Calculated properties

* VW₃ (Immm), (010) in-plane biaxial strain of -2.4%: DFT (LDA) computed energy band gap 0.00 eV
* ZrNb₂Mn (P4/mmm), +4.5% strain applied along the [110] axis: AM05 mean density of states in a window of roughly ±0.2 eV centred on EF 0.967 states/eV per atom, mean Fermi speed 3.469 10⁵ m/s
* MnAg₂ (C2/m), (010) in-plane biaxial strain of +0.5%: DFT (r2SCAN) computed energy band gap 0.00 eV
* Ga₅InP₄Sb₂ (Pmm2): PBE0 computed energy band gap 1.62 eV
* Mg₃Zn₄Te₇ (Cm): BEEF-vdW hole eff. mass (directional harmonic avg.) 0.290 m_0
* HfZrSnSe₆ (P3m1): DFT-PBEsol lattice parameter along the a axis 4.685 Å, lattice parameter c 11.54 Å, density 6.528 g cm⁻³, mean nearest-neighbour distance 2.729 Å, smallest first-neighbour distance of zirconium 2.625 Å, maximum distance from Zr to its first-shell neighbors 2.906 Å
* MgCdSe₂ (I-42d): r2SCANh V/N 27.3 Å3/atom
* Li₂TlAsI₆ (R-3): hybrid DFT (HSE06) E_f -0.82 eV/atom
* SnAu₂H₈ (P-1), +1.6% strain applied along the [100] axis: rev-vdW-DF2 energy relative to the unstrained structure 0.112 meV/atom, axial stress under uniaxial loading (tensile positive) 0.458 GPa
* RuIr2AgCu4 (R-3m): PBEsol+DMFT largest lasting magnetic moment of any d shell in the paramagnetic regime 0.541 Bohr magnetons, largest instantaneous d-shell moment m_inst 1.629 Bohr magnetons, quasi-particle mass in units of the bare band mass 1.186
* V₃Zn₂ (I4/mmm): N12 V/N 13.2 Å3/atom
* Mg₄PbP₂Sb₂ (P4/mmm): PET-OMat-S (machine-learned potential) V/N 27.6 Å3/atom
* BaMg₂Cd₃ (P4/mmm): hybrid DFT (HSE06) mean density of states in a window of roughly ±0.2 eV centred on EF 0.504 states/eV per atom
* CsTlIn₂Cl₄ (P2/m), at the lattice parameters of RbTlIn₂Cl₄: PET-OMat-S (machine-learned potential) VRH shear modulus G 6.40 GPa, Hill-averaged Young's modulus 17.37 GPa, VRH Poisson's ratio 0.356, vL (polycrystal) 2.612 km s⁻¹, transverse acoustic velocity vT in polycrystalline form 1.234 km s⁻¹, Debye temperature from elastic constants 126.4 K
* HfZrSnTe6 (P3m1), +1.6% biaxial strain in the (11-20) plane, other dimensions held: rev-vdW-DF2 mean density of states in a window of roughly ±0.2 eV centred on EF 0.332 states/eV per atom, energy relative to the unstrained structure 2.794 meV/atom, average in-plane stress (σxx + σyy)/2 (tensile > 0) 0.898 GPa
* W₂Mo₂S₅Te₃ (P3m1), -2.4% uniaxial deformation along [11-20], cell otherwise fixed: r2SCAN+D3(BJ) energy relative to the unstrained structure 8.083 meV/atom, axial stress under uniaxial loading (tensile positive) -5.336 GPa
* Ta4Pd (I4/m): DFT (LDA) mean density of states in a window of roughly ±0.2 eV centred on EF 0.895 states/eV per atom
* Fe5Si (P-3m1), +0.5% biaxial strain in the (0001) plane: DFT-PBEsol net magnetic moment μ 1.58 μ_B/atom
* WMo₂Te₆ (P-6m2): r2SCAN+rVV10 V/N 26.6 Å3/atom
* MgCdHfO₄ (Imma): MACE-MPA-0 (machine-learned potential) compression modulus 128 GPa
* Ga₂TeS (P4/mmm), at 4 GPa: WC mean density of states in a window of roughly ±0.2 eV centred on EF 0.336 states/eV per atom, mean Fermi speed 9.087 10⁵ m/s
* TiAgF₆ (P-1): TM hole eff. mass (directional harmonic avg.) 2.150 m_0, highest spin moment of any atom 0.623 Bohr magnetons
* Zr₂Pd₂InBi (I-42d): DFT (LDA) V/N 21.2 Å3/atom
* Sr₂NiO₄ (I4/mmm), ferromagnetic configuration: hybrid DFT (HSE06) computed energy band gap 0.00 eV